First-principles data

According to ωB97M-V/SMD//B3LYP-D4, Si–O bond cleavage by H2O in the titanium silicate cluster SiF₃-OTi(OH)₃ in aqueous solution (neat H₂O, associative path, 3 added explicit H₂O) (remark: this method missed its lab check; includes the metal's uptake of water; the metal may hold too few waters; forms with a further bridge, which can be much lower, were left out) has a G_rel of the reactant complex (RC) at 25 °C, with the infinitely separated reactants set to zero of -5.1 kJ/mol, a Gibbs free energy of the first transition state (Si-O bond formation and H transfer) relative to the separated reactants at 25 °C of 26.4 kJ/mol, a ΔG of the first intermediate (adduct) vs. separated reactants at 25 °C of -12.9 kJ/mol, a Gibbs free energy of the second transition state (H transfer) relative to the separated reactants at 25 °C of 34.2 kJ/mol, a Gibbs free energy of the second intermediate (adduct) relative to the separated reactants at 25 °C of 14.0 kJ/mol and a ΔG(separated reactants → product complex) at 25 °C of -5.4 kJ/mol.
At the r2SCAN+rVV10 level, the etch step COF2(g) → COF (on 1 As) + F (on 1 Ga) (COF2 breaking its C-F bond) on bare GaAs(110) slab (supercell cross-section 1.35 nm²) (remark: not checked against measurements; the path starts from an adduct; the saddle covers only a later part of the step) shows an activation barrier relative to the adsorbed reactants of 0.16 eV, a ΔE‡ measured from the separated reactants of -0.34 eV and a largest energy rise from any state to a later one on the reaction profile (overall barrier) of 0.16 eV.
According to HSE06-D3//r2SCAN+rVV10, O₂/α-Al₂O₃(0001), hydroxylated (terminal OH: 5.1 nm⁻², bridging OH: 5.1 nm⁻²) (coverage 0.73 × 10¹⁴ cm⁻², molecular state) (remark: not checked against measurements) has a binding energy to the surface (negative if bound) of -0.08 eV.
At the r2SCAN+rVV10 level, the reaction HfCl3* → HfCl2* + Cl* (further dissociation; following HfCl4 → HfCl3* + Cl*; the grafted Hf is bonded to one N of the surface) on bare cubic TaN(100), distorted (periodic surface cell, 1.54 nm²) (remark: the ideal slab's distortion is peculiar to this cell) shows a Bader charge on the reacting Ta atom in the transition state of 1.86 e, a Bader charge on the reacting Hf atom in the transition state of 1.56 e and a Bader charge on the reacting Cl atom in the transition state of -0.70 e.
According to PBEsol on r2SCAN geometries, bismuth substituting for scandium (BiSc) in Al1 Sc1 (space group #221) (remark: not checked against measurements; may not be converged with the cell's size) has a defect formation energy of dissolved Bi, chemical potentials fixed by bulk Bi and bulk Sc of 2.15 eV.
According to HSE06 hybrid DFT, an interstitial gold atom (Auᵢ) in zinc-blende ZnS (space group #216) (remark: a lower state may be missing; a charge may not be stable; this method missed its lab check on levels) has a zero-phonon transition energy for hole capture by the q = 0 defect of 3.02 eV, a relaxation energy E_rel (hole capture, initial charge 0) of 0.79 eV, a mean phonon energy ħω for hole capture at q = 0 of 25 meV, a classical NMP hole-capture barrier (initial charge state 0) of 1.60 eV, a luminescence peak if a centre of charge 0 captures a hole radiatively of 2.24 eV and a PL FWHM (300 K, hole capture, initial charge 0) of 0.49 eV.
According to r2SCAN meta-GGA, an O atom (bonded to 1 Ga and 2 Zn; 2.59 Å from the defect) at an O vacancy holding one H (charge -1; as H on metal; the missing O was bonded to 1 In and 2 Zn; nearest metals Zn at 1.6 Å, Zn at 1.8 Å, In at 1.8 Å, Zn at 2.8 Å and In at 2.9 Å) in amorphous In-Ga-Zn-O (In:Ga:Zn = 1:1:4) (remark: such values missed their lab check; a learned potential made the glass; metals trap two of the electrons, and in HSE06 such forms are almost never as stable as charge +1) has a nuclear quadrupole coupling constant C_Q of ¹⁷O of 4.21 MHz and a η (EFG) of 0.48.
At the optB86b-vdW on r2SCAN geometries level, lanthanum substituting for aluminum (LaAl) in Al1 Os1 (space group #221) (Δμi ≤ 0 and vacancy E_f ≥ 0 as the only bounds on the rich limits, no limits from other compounds) (remark: not checked against measurements) shows a defect formation energy of dissolved La, Os-rich chemical potentials, bulk La reference of 2.89 eV and a defect formation energy of dissolved La, Al-rich chemical potentials, bulk La reference of 3.63 eV.